{"compound": "dipolar dissociation (DD) channel e⁻ + ZnH(SiH3) → [SiH3]⁻ + [ZnH]⁺ + e⁻ (gas phase)", "method": "B2GP-PLYP-D3(BJ)//ωB97X-D3(BJ)", "remark": "not checked against measurements", "thermochemical threshold energy at 0 K [eV]": 9.52}
{"compound": "the gas-phase dissociative electron attachment e⁻ + SiF3(OSiH3) → SiF2(OSiH3) + F⁻", "method": "B2GP-PLYP-D3(BJ)//ωB97X-D3(BJ)", "remark": "not checked against measurements", "thermochemical threshold energy at 0 K [eV]": 3.63}
{"compound": "gas-phase dissociative ionization e⁻ + HfCl3(NHtBu) → HfCl3⁺ + NHtBu + 2 e⁻", "method": "r2SCAN-D4//ωB97X-D3(BJ)", "remark": "not checked against measurements", "thermochemical threshold energy at 0 K [eV]": 12.14}
{"compound": "gas-phase dissociative ionization e⁻ + iPrOH → CH3CHOH⁺ + CH3 + 2 e⁻", "system": "parent molecule: isopropanol", "method": "r2SCAN-D4//ωB97X-D3(BJ)", "thermochemical threshold energy at 0 K [eV]": 10.08}
{"compound": "the gas-phase dissociative ionization e⁻ + CoCl2(SMe2) → CoCl(SMe2) + Cl⁺ + 2 e⁻", "method": "r2SCAN-D4//ωB97X-D3(BJ)", "remark": "not checked against measurements", "thermochemical threshold energy at 0 K [eV]": 16.66}
{"compound": "dissociative electron capture by YCl to give Y + Cl⁻ in the gas phase", "method": "PBE0-D3(BJ)//ωB97X-D3(BJ)", "remark": "not checked against measurements; an atom's spin-orbit lowering may be too small", "thermochemical threshold energy at 0 K [eV]": 1.60}
{"compound": "the gas-phase dissociative ionization e⁻ + CrOF → CrO⁺ + F + 2 e⁻", "method": "B2GP-PLYP-D3(BJ)//ωB97X-D3(BJ)", "remark": "not checked against measurements; spin-contaminated", "thermochemical threshold energy at 0 K [eV]": 13.96}
{"compound": "polar dissociation of an isolated P(O)H2 molecule to P(O)H⁺ and H⁻ by electron impact", "method": "r2SCAN-D4//ωB97X-D3(BJ)", "remark": "not checked against measurements", "thermochemical threshold energy at 0 K [eV]": 11.76}